Computed values

hydrolytic cleavage of the aluminum–nitrogen bond of the AlN model compound AlCl2(H2O)-NHAl(OH)2(H2O) by H2O in an aqueous medium (3 further explicit waters, in pure water, hydrolysis) was studied in PBE0-D3(BJ)/SMD//B3LYP-D4 (remark: this method missed its lab check; the change with temperature is unreliable; the metal has fewer neighbors than in many solids, so may react far more easily than its film; the metal may hold too few waters; ωB97M-V's barriers on metals are below measured ones; forms with a further bridge, which can be much lower, were left out), where its log10 k (Eyring, per bond, k in s⁻¹, 80 °C, pure water) equals 3.8 and its log10 k (Eyring, per bond, k in s⁻¹, 160 °C, pure water) equals 4.4.
Within r2SCAN+rVV10, (001)-oriented polar orthorhombic Hf$_{0.5}$Zr$_{0.5}$O$_{2}$ (space group Pca2_1) between short-circuited (110)-oriented tungsten electrodes (8 cation planes thick, ordered alloy, bcc W strained to fit the film, abrupt single-domain model, polarization counted from cubic fluorite, with Al in place of all the outermost cations and 1/2 O removed for each outermost cation at its top interface, at the bottom electrode) (remark: this method missed its lab check; includes any change in the interface's bonding) is found to have an electron barrier change ΔΦ$_{n}$ upon polarization switching (away from the electrode minus toward it) of -0.54 eV and an effective interfacial screening length of -0.045 Å.
the dissociation of adsorbed CH$_{3}$OH to adsorbed CH$_{2}$OH and H on Rh(211) with 1.7 preadsorbed acetylacetonate ligands per nm² (1.78 nm² cell, acac: acetylacetonate) was studied in harmonic transition-state theory on r2SCAN+rVV10//rev-vdW-DF2 (remark: the same calculation in rev-vdW-DF2 missed its lab check on clean surfaces' barriers; the barrier may be too high, as the path starts above the reactants' lowest state; any barrier to entering the layer is left out; the slab's lower magnetic state isn't used), where its log10 of the reactive uptake coefficient at 300 °C, excluding site blocking by the layer equals 0.0.
Within r2SCAN+rVV10, the clean AlN(10$\bar{1}$0) surface with an adsorbed Re_2 cluster (lowest flat-lying form) is found to have a r$_{min}$(Re-Re) within the cluster of 2.19 Å, a shortest interatomic distance to N in the surface of 2.01 Å, a Bader charge transfer from the cluster to the support (positive when the cluster loses electrons) of -0.33 e, a cluster-projected net spin moment, Hirshfeld scheme of 1.9 μ_B and a metal–support adhesion energy of the whole cluster, with the free cluster held in its adsorbed shape (positive if bound) of 5.90 eV.
Within r2SCAN+rVV10, the reaction Nb-O + HBr → Nb-Br + H-O of one molecule with one Nb-O bond in amorphous Nb2O5 (at one 1.91 Å bond picked as typical, with the attacked Nb bonded to 5 O, and the leaving O to 2 Nb at an angle of 151° to the bond, in the product) (remark: a learned potential made the glass; other bonds change too; the molecule splits at another bond first; the attacked bond doesn't fully break) is found to have an attacked-Nb Bader charge of 2.64 e, an AIM charge on the departing oxygen atom of -1.29 e, a Bader charge q of the Br from the incoming molecule of -0.39 e and a partial charge (Bader) on the transferred H of 0.65 e.
Within transition-state theory on r2SCAN+rVV10 with PBEsol's prefactor, a lone Bi adatom on stepped Pd(111) at the B step (triangular microfacet) (remark: this method missed its lab check on barriers; the slab's magnetism may be an artefact; the prefactor is assumed, and may be tenfold off) is found to have a push-out rate per path for descending the step at 25 °C of 3e+09 s⁻¹, a push-out rate per path for descending the step at 100 °C of 1e+10 s⁻¹ and a push-out rate per path for descending the step at 250 °C of 4.3e+10 s⁻¹.
Within r2SCAN+rVV10 on rescaled rev-vdW-DF2 geometries, Sc in place of one Co atom 0.2 Å below the Al/Co-terminated CoAl(110) surface (Sc relaxes off the site) (remark: the same calculation in rev-vdW-DF2 missed its lab check on pure metals; the slab may have a lower magnetic state) is found to have an E$_{sub}$ (Sc from Sc(s), Co to FM Co(s)) of -0.39 eV and an energy change on moving the impurity to this site from an equivalent site 4.1 Å below the surface of -2.82 eV.
Within r²SCAN, vacancy-assisted Na migration in dititanium nitride in P4$_{2}$/mnm (on Ti's site, paired with a vacancy of Ti) (remark: not checked against measurements) is found to have a vacancy–solute binding energy, positive for attraction of 0.34 eV.
Within all-electron r2SCAN ΔSCF on r2SCAN+rVV10 geometries, a Br atom (bonded to Si; one of 4 alike) of gaseous silicon tetrabromide (SiBr4) (isolated molecule) is found to have an E$_{B}$(Br 3d5/2) − E$_{B}$(Br 3d5/2, Br bonded to H in HBr gas) of -0.77 eV.
Within HSE, substitutional F on the C site in 3C-silicon carbide in F$\bar{4}$3m (net spin 0 μB at charge +3 and 1 μB at charge +2) (remark: such barriers missed their lab check, and real ones can be far lower) is found to have a classical electron-capture energy barrier from the crossing of the configuration-coordinate curves, initial charge +3 of 1.90 eV, an activation barrier for capture of an electron at charge +3, Marcus model of 1.28 eV, a classical hole-capture energy barrier from the crossing of the configuration-coordinate curves, initial charge +2 of 0.85 eV and a Marcus activation energy for hole capture by the defect in charge state +2 of 1.24 eV.
An O atom (bonded to 3 In and 1 Zn at 1.98 to 2.41 Å) in non-crystalline In–Ga–Zn oxide with [In]:[Ga]:[Zn] = 5:1:3 (defect-free, quenched sample 5) was studied in r2SCAN with semicore states (remark: such values missed their lab check; a learned potential made the glass), where its nuclear quadrupole coupling constant C_Q of ¹⁷O equals 2.54 MHz.
Within rev-vdW-DF2, the bond-breaking step SiH(CH$_{3}$)$_{3}$* → Si(CH$_{3}$)$_{3}$* + H* on fluorine-precovered ruthenium (0001), 11.8 F nm⁻² (1.02 nm² cell) (remark: this method missed its lab check on clean surfaces' barriers; the barrier may be too high, as the path starts above the reactants' lowest state; the clean surface's value is doubtful) is found to have a transition-state energy relative to that on the clean surface, both referenced to the gas phase of 0.48 eV.
Hf(MeCp) adsorbed on Si-terminated HfSi(210) (axes b < c < a) was studied in rev-vdW-DF2 (remark: this method missed its lab check), where its formation energy w.r.t. Hf(s) + CH$_{4}$(g) + H$_{2}$(g) equals 4.82 eV.
the reaction HfCp(NH)Cl* → HfCp(NH)* + Cl* on Hf/N-terminated HfN(100) was studied in rev-vdW-DF2 (remark: this method missed its lab check), where its transition-state energy relative to the adsorbed reactant equals 0.77 eV.
the vapor-phase protonolysis MeCpPtMe3 + CH$_{3}$SH → Pt(CH$_{3}$S)(CH$_{3}$)$_{3}$ + MeCpH (MeCpH: 1-methylcyclopentadiene) was studied in ωB97X-D3(BJ), where its ΔS of reaction at 1 bar and 298 K equals 22.9 J/(mol K) and its zero-point energy correction to the reaction enthalpy equals 4.3 kJ mol⁻¹.
Ar trapped at a vacancy in Pt in Fm-3m (Ar next to 12 Pt) was studied in r²SCAN (remark: not checked against measurements; run without spin, though r2SCAN would give the crystal moments; the small cell strains the interstitial, raising its energy), where its ZPE-uncorrected E$_{bind}$(Ar_i–vacancy) with attraction taken as positive equals 5.34 eV and its binding energy E$_{b}$ between the vacancy and the Ar interstitial (zero-point vibrations included, positive if binding is favourable) equals 5.34 eV.
Within r²SCAN, an O vacancy defect near the polar-face SiO$_{2}$/4H-SiC interface, model no. 3 (1.1 Å into the amorphous SiO2 from interface 1, the Si face, (0001), of 4H-SiC against SiO2, at a site bonded to 2 Si) (remark: one site in one model; the same calculation in HSE06 missed its lab check) is found to have an effective correlation energy U for defect charge q = +1 of -0.07 eV and an effective correlation energy U for defect charge q = 0 of 2.85 eV.
Within HSE06-D3(BJ)//r2SCAN+rVV10, the reaction O-SiH2(NHtBu)* + OH → O-SiH(NHtBu)(OH)* + H (ligand's substitution by a radical; following O-H* + SiH2(NHtBu)2 → O-SiH2(NHtBu)* + tBuNH2; the grafted Si is bonded to one O of the surface) on α-cristobalite SiO$_{2}$(101) with 4.9 single Si-OH groups per nm² (1.63 nm² cell) (remark: not checked against measurements) is found to have a reaction energy at the most stable site found, from separated reactants to separated products of -1.92 eV.
Within ωB97M-V//r2SCAN+rVV10, the etch step (*Si)2SiBr2 + HBr(g) → (*Si)SiBr3 + *SiH (HBr breaking the Si-Si back bond; once the site has reacted with 1 Br2) on Si(100)-(2×1), with one Br on each dimer atom (1.18 nm² cell) (remark: r2SCAN+rVV10 missed its lab check on barriers; a higher saddle may lie on the way; a lower path may exist; includes the strain of a crowded layer; one ligand starts as a bridge to another atom; other bonds change too; the saddle covers only a later part of the step; the saddle covers only part of the step) is found to have a transition-state energy relative to the final state, E$_{TS}$ − E$_{FS}$ of 2.25 eV.
Within r²SCAN, a vacant O site with NH introduced, near the interface of amorphous HfO$_{2}$ on amorphous InGaZn$_{4}$O$_{7}$ (0.6 Å into the amorphous InGaZn4O7 from interface 1) (remark: one site in one model; the passivant doesn't stay bonded at the defect; its depth differs with its charge; this method missed its lab check) is found to have an O–H bond length in charge state +6 of 0.992 Å, an oxygen–hydrogen harmonic stretching wavenumber, charge state +6 of 3205 cm⁻¹, an anharmonic O–H stretching frequency, charge state +6 of 2870 cm⁻¹, a harmonic O-D stretch wavenumber at charge state +6 of 2334 cm⁻¹ and an O-D stretch frequency including anharmonicity, defect charge +6 of 2158 cm⁻¹.
The band of the O-H stretch of hydrogen-bonded OH bonded to Ga and In (one mode per cell) at the reacting site before the step O-H* + O-MoO2Cl* → (O)2MoO2* + HCl (earlier: MoO2Cl2 binds at O-H and loses Cl as HCl) on amorphous InGaZnO4 with 6.9 OH per nm² (1.2 nm² cell) was studied in rev-vdW-DF2 (remark: such values missed their lab check in r2SCAN+rVV10; one small patch, and a learned potential made the glass), where its ν̃_harm equals 3228 cm⁻¹.
Within HSE, Mg on Mo's site in 3R-MoS2 in R3m (remark: a lower state may be missing) is found to have an acceptor level (0/−1) above E$_{v}$ of 0.11 eV.
Within r2SCAN ΔSCF on r2SCAN+rVV10 geometries, an O atom (in OH; bonded to H, and to Si of the surface) of reacted H2O2 (split into 2 × OH (on Si)) on Si0.5Ge0.5(100)-(2×1), with one Cl on each dimer atom (coverage 0.82 per nm²) (remark: not checked against measurements; one random arrangement of the alloy; other products may be lower) is found to have a BE(O 1s) − BE(O 1s of O bonded to H and O in gaseous H$_{2}$O$_{2}$) of -2.99 eV, a ΔBE_i(O 1s) vs. gas-phase H$_{2}$O$_{2}$, O bonded to H and O of -0.28 eV and a final-state effect on the O 1s CLS relative to gaseous H$_{2}$O$_{2}$ (O bonded to H and O) of -2.71 eV.
the fifth transition state in the aqueous cleavage of the Si-N bond of Si(NH2)F2-N(SiH3)2 (a cluster model of silicon nitride) by HO2⁻ (keeping its O-O bond) (3 further explicit waters, etchant at 1 mol/L, associative path; at this point: H transfer) was studied in B3LYP-D4/C-PCM, where its d(Si–N) for the bond to the leaving group equals 1.950 Å and its imaginary frequency magnitude equals 546 cm⁻¹.
Within HSE06-D3(BJ) on r2SCAN+rVV10 geometries, a bilayer of HfSSe (S-Hf-Se from the bottom) on ZrS2 sliding from AbC AbC to AbC BcA stacking (sites lettered from the bottom, anions in capitals, strained to a common lattice) (remark: not checked against measurements) is found to have a Δ(V$_{vac}$,top − V$_{vac}$,bottom) of -15.2 mV and a magnitude of ΔP_2D/2 on switching (out-of-plane dipole per unit area) of 0.067 pC/m.
Within r2SCAN molecular dynamics, one impact of a neutral 75 eV Ar atom on bare W(110) (incident along the normal, aimed at a point 0.1 Å from the middle of the widest gap between the top atoms, on a line that passes 1.57 Å from W at the top and 1.73 Å from W at the top, slab at 0 K, depths below the host's highest atom, negative above it) (remark: one trajectory, not a mean) is found to have a kinetic energy of the impinging particle at a simulation time of 319.7 fs of 4.54 eV.
Within B3LYP-D4/C-PCM, the third transition state for F⁻ attack on the Si-N bond of Si(OH)$_{3}$-NHSi(NH$_{2}$)$_{3}$, a cluster model of Si3N4, in aqueous solution (3 further explicit waters, etchant at 1 mol/L, associative path; at this point: Si-N breaks) is found to have a d(Si–N) for the bond to the leaving group of 2.334 Å and an imaginary frequency magnitude of 161 cm⁻¹.
Within r²SCAN, an In atom (bonded to 5 O; 2.96 Å from the defect) at interstitial H (charge -1; as a hydroxyl; nearest metals Zn at 2.4 Å, In at 2.5 Å, Zn at 2.8 Å, Zn at 2.8 Å and Zn at 2.9 Å) in In-Zn-O in the amorphous phase (In:Zn at. ratio 2:1) (remark: not checked against measurements; a learned potential made the glass; it may ionize in a larger cell; metals trap two of the electrons, and in HSE06 such forms are almost never as stable as charge +1; includes a lasting rearrangement of the glass; without the cell's charged background, about 0.2 eV higher per unit of positive charge; with the core hole its sign may differ) is found to have an initial-state In 1s binding energy relative to the average for indium in the defect-free film of -0.10 eV and a ΔE$_{B}$(In 1s, initial state) with respect to the same site in the defect-free cell of 0.23 eV.
Within r²SCAN, a Zn atom (bonded to 4 O; 2.36 Å from the defect) at interstitial H (charge -1; as a hydroxyl; nearest metals Zn at 2.4 Å, Zn at 2.9 Å, In at 2.9 Å, Zn at 2.9 Å and In at 3.0 Å) in In-Zn-O in the amorphous phase (In:Zn at. ratio 1:3) (remark: such values missed their lab check; a learned potential made the glass; it may ionize in a larger cell; metals trap two of the electrons, and in HSE06 such forms are almost never as stable as charge +1; includes a lasting rearrangement of the glass) is found to have a ⁶⁷Zn quadrupolar coupling constant C_Q of 14.2 MHz and a η (EFG) of 0.29.
Si$_{2}$H$_{6}$* → SiH$_{3}$SiH$_{2}$* + H* on F-precovered, Si-terminated NbSi$_{2}$(10$\bar{1}$2) (16.3 F/nm²) (1.53 nm² cell) was studied in RPBE//rev-vdW-DF2 (remark: the layer has a lower arrangement that the search missed; the surface itself rearranges; the layer rearranges into a higher form than its reference, and a lower one may exist; may include a further rebuilding of the surface), where its transition-state energy referenced to the vapour-phase reactant equals 2.05 eV.
Within GGA-PBEsol, hexagonal Al$_{0.67}$Sc$_{0.33}$N (layered, basal planes fixed flat) with site occupancies of 2.08% Si (cation) and 2.08% C (anion) (stress-free, one quasi-random Al31Sc16SiCN47 cell) (remark: not checked against measurements) is found to have a lattice parameter a of 3.429 Å and a c-axis length of 4.286 Å.
a single Cu adatom at an A step (with a square microfacet) of Ag(111) was studied in transition-state theory on r2SCAN+rVV10 (remark: this method missed its lab check on barriers; the prefactor is assumed, and may be tenfold off), where its push-out rate per path for descending the step at 25 °C equals 1.5e+08 s⁻¹, its push-out rate per path for descending the step at 100 °C equals 1e+09 s⁻¹, its push-out rate per path for descending the step at 250 °C equals 9e+09 s⁻¹ and its push-out rate per path for descending the step at 400 °C equals 3e+10 s⁻¹.